Computed values

Task: estimate the PBEsol+U result for the point defect In_Ni in Ni1 O6 Os1 Tl2 (Fm-3m) (1 out of 4) (remark: not the ground state).
Answer: net spin magnetic moment per cell 6.999 μ_B and largest local magnetic moment (spin contribution) 1.767 μ_B

Q: What does r²SCAN+rVV10 give for Pt substituting for Co (next to 1 Co, 2 Fe, 7 Ni and 2 Pd) in Fe3Co3PdNi9 (Pm) (1 in 6) (remark: doubtful: it includes the strain energy of another functional's geometry)?
A: The energy of substitution is -0.3 eV.

Task: estimate the r²SCAN result for the (010) surface plane of Pd1 Ta4 (Fmmm) (9.0 Å thick film).
Answer: electron work function 4.7 eV

Q: What does HSE06+D3 give for Cl2 F2 La2 Se1 (R-3m)?
A: The effective mass of electrons is 0.63 m₀.

Task: estimate the SOGGA result for Ag1 Hg1 In2 Pd4 Sc8 (P2/m).
Answer: volume per atom 19 Å^3/atom

Task: estimate the r²SCAN result for the (100) surface plane of Ga2 In3 Sb5 (I-4m2) (4.5 Å thick film).
Answer: average nearest-neighbor distance 2.697 Å, vertical distance between the film's topmost and bottommost nuclei 3.155 Å and shortest interatomic contact 2.609 Å

Q: What does r²SCAN give for the (100) surface plane of Ir1 V8 (I4/mmm) (8.9 Å thick film)?
A: The surface energy is 3.2 J m-2.

Task: estimate the HSE result for the point defect In_Si (site 1 of 2) in δ′-strontium metasilicate (1 out of 8).
Answer: a 7.545 Å, b lattice parameter 6.093 Å, c lattice constant 13.70 Å, average of the 4 shortest interatomic distances from the doping site 2.063 Å and per-atom volume change ΔV/V0 2.888 %